First-principles data

crystal & symmetry & theory & remark & net spin moment [Bohr magnetons per atom] \\
\hline
RbTl3PbTe3 & C2/m & r²SCAN+rVV10 & - & 0.0 \\
tetragonal Mg₂BeAs₂ & P4̄m2, No. 115 & r2SCAN & - & 0.0 \\
monoclinic BiSbS₂F₂ & P2₁, No. 4 & r²SCAN+D4 & - & 0.0 \\
tetragonal Li₂ZnSiS₄ & I4̄, No. 82 & r²SCANh & - & 0.0 \\
cubic Cs₂NaPbCl₆ & Fm3̄m, No. 225 & r²SCAN+rVV10 & the magnetic order is undecided & 0.0 \\
rhombohedral SiI₃ & R3̄, No. 148 & rev-vdW-DF2 & - & 0.0 \\
orthorhombic CsMnCrI₆ & Cmcm, No. 63 & r2SCAN & - & 0.9 \\
hexagonal Na₃Li(O₂)₂ & P6̄m2, No. 187 & r2SCAN & - & 0.0 \\
orthorhombic MgZnNBr & Pnma, No. 62 & r2SCAN & - & 0.0 \\
tetragonal LiNiRhAs & P4/nmm, No. 129 & r2SCAN & - & 0.0 \\
Sr3Co2O5Cl2 & I4/mmm & r²SCAN+rVV10 & - & 0.0 \\
tetragonal AcOCl & P4/nmm, No. 129 & rev-vdW-DF2 & - & 0.0 \\
cubic VCr₂Si & Fm3̄m, No. 225 & r2SCAN & - & 0.8 \\
NbReSi & Ima2 & r2SCAN & - & 0.0 \\
monoclinic Ta₂Ni₂SiP & P2₁/m, No. 11 & PBE & - & 0.0 \\
tetragonal Ba₂PbI₃F₃ & P4/nmm, No. 129 & r²SCAN+rVV10 & - & 0.0 \\
tetragonal SrNi₂Zn₂ & I4/mmm, No. 139 & r2SCAN & - & 0.0 \\
Ca2Y3Ni3Si7 & Amm2 & r2SCAN & - & 0.0 \\
rhombohedral LiPt & R3̄m, No. 166 & r2SCAN & - & 0.0 \\
KPdAlBr6 & P21/m & r²SCAN+rVV10 & - & 0.0 \\
Ti3Rh3Sb2As & Imm2 & r2SCAN & - & 0.0 \\
monoclinic AgICl₄ & C2/c, No. 15 & PBE & - & 0.0 \\
cubic Ti₃AlC & Pm3̄m, No. 221 & r2SCAN & - & 0.0 \\
tetragonal RbLiMnO₂ & I4̄m2, No. 119 & r2SCAN & - & 0.0 \\
hexagonal LaFeZn₄ & P6₃/mmc, No. 194 & r2SCAN & - & 0.0 \\
hexagonal Zr₂CuZn₃ & P6/mmm, No. 191 & PBE & - & 0.0 \\
tetragonal ReGaSi & P4/nmm, No. 129 & r2SCAN & - & 0.0 \\
monoclinic Ba₁₂Ho₇AlO₂₄ & P2, No. 3 & HSE06 & 4f moments left out & 0.0 \\
tetragonal CuZn₂AlTe₄ & I4̄2m, No. 121 & r2SCAN & - & 0.0 \\
orthorhombic Li₂TaSbO₆ & Pnn2, No. 34 & r2SCAN & - & 0.0 \\
hexagonal MnTa₃S₆ & P6₃22, No. 182 & r²SCAN+rVV10 & - & 0.4 \\
monoclinic Si₂H₆Te & P2₁, No. 4 & r²SCAN+rVV10 & - & 0.0 \\